In₆P₃SbAs₂ (space group P31m), (10-10) slab, 6.4 Å film / PBE+D3(BJ) / conduction band minimum below the vacuum level: 4.1 eV